Computed values

We ran DFT-r2SCAN on a C dopant on an O site adjacent to a Sn dopant on a Hf site (CO–SnHf) in monoclinic HfO2 (net charge +2, at the O lattice position having 3 Hf atoms 2.04 to 2.14 Å away) (remark: such values missed their lab check, which had only other elements) and found that its initial-state Hf 4f binding-energy shift from the perfect crystal (one atom 2.8 Å from the defect's centre) is 0.69 eV, its initial-state Hf 4f binding-energy shift from the perfect crystal (one atom 3.4 Å from the defect's centre) is 0.59 eV and its initial-state Hf 4f binding-energy shift from the perfect crystal (one atom 3.8 Å from the defect's centre) is 0.37 eV. When Co-site Mg at the Σ11 symmetric tilt grain boundary with (113) boundary plane and [1-10] tilt axis in fluorite CoSi2 (Co substitutional site, 3.6 Å off the boundary plane, 1 solute/0.94 nm²) is calculated with DFT-r2SCAN (remark: not checked against measurements), the segregation energy from its most stable form, off the lattice sites beside an empty Co site, in bulk CoSi2 (negative if bound) is -0.60 eV. When the F PKA in AlF3 (α-AlF3, 2 Al neighbours, 176-atom supercell at 0 K, PKA direction [0.86 0.14 -1 0.32], 29° from the closest bond direction, impact parameter 0.9 Å with the Al atom 1.6 Å ahead, single trajectory at E_PKA = 29.7 eV) is calculated with r2SCAN molecular dynamics, the kinetic energy of the struck atom (at 3.24 fs) is 25.65 eV, the kinetic energy of the struck atom (at 4.55 fs) is 20.91 eV, the kinetic energy of the struck atom (at 5.93 fs) is 16.18 eV, the kinetic energy of the struck atom (at 9.13 fs) is 12.32 eV, the kinetic energy of the struck atom (at 14.03 fs) is 9.31 eV and the kinetic energy of the struck atom (at 20.87 fs) is 7.43 eV. We ran rev-vdW-DF2 on the reaction of adsorbed Hf(NH2)Br4 to give adsorbed Hf(HBr)(NH)Br3 on a slab of HfN(100) terminated by Hf/N (remark: this method puts whole depositions too far uphill) and found that its reaction energy (each species adsorbed separately) is 1.69 eV. We ran r2SCAN on HSE06 geometries on a Li dopant on an Al site (LiAl) in AlN (charge -1, spin 1/2, about C3v symmetry, nucleus: N with 3 Al at 1.82 to 1.85 Å and 1 Li at 1.95 Å, 3.34 Å from the atom with the most spin, mean of 3 alike) (remark: in a test radical the isotropic part was over 25% off the all-electron value) and found that its isotropic ¹⁴N hyperfine coupling a is 4.04 MHz and its axial ¹⁴N hyperfine coupling b (A∥ = a + 2b) is 2.49 MHz. When a Si dangling bond (backed by two O and one Si) with added SH (charge 0; 2.1 Å into the amorphous SiO2 from the interface; nearest its centre are S at 0.8 Å, H at 1.2 Å and Si at 1.5 Å) in a stack of Si(110)–SiO2 interface is calculated with PBEsol on HSE06 geometries (remark: atoms' shifts narrowly missed their lab check; one small model of the interface), the initial-state Si 2p binding-energy shift caused by the defect (one atom 1.5 Å from the defect's centre) is 0.43 eV, the initial-state O 1s binding-energy shift caused by the defect (one atom 2.2 Å from the defect's centre) is 0.14 eV, the initial-state O 1s binding-energy shift caused by the defect (one atom 2.7 Å from the defect's centre) is 0.19 eV, the initial-state O 1s binding-energy shift caused by the defect (one atom 3.0 Å from the defect's centre) is 0.08 eV, the initial-state Si 2p binding-energy shift caused by the defect (mean over 2 atoms 3.1 Å from the defect's centre) is 0.12 eV and the initial-state O 1s binding-energy shift caused by the defect (one atom 3.5 Å from the defect's centre, the 3rd highest in value of 3 sorts there) is -0.15 eV. We ran PBEsol ΔSCF on r2SCAN+rVV10 geometries on a C atom (in C12H29N3Ta; bonded to 2 H, N and C; one of 4 alike) of reacted Ta(NtBu)(NEt2)3 (split into C12H29N3Ta (on O and Zr) and C4H10N (on Zr)) on bare monoclinic ZrO2(-111) (coverage 0.56 per nm²) (remark: not checked against measurements; other products may be lower) and found that its core-level C 1s binding-energy shift (relative to C bonded to 2 H, N and C in gaseous Ta(NtBu)(NEt2)3, a mean over 6 such atoms) is 0.31 eV. We ran HISS on O vacancy near the amorphous La2O3/amorphous SiO2 interface (distance to interface 2 = 3.3 Å, in a-SiO2, Si coordination number 2, E_F − E_VBM(a-La2O3) = 0, μ from the O2 molecule) (remark: one site in one model; a nearby site is lower; a lower state of another sort isn't counted; not checked against measurements) and found that its formation energy (charge +2) is 2.25 eV.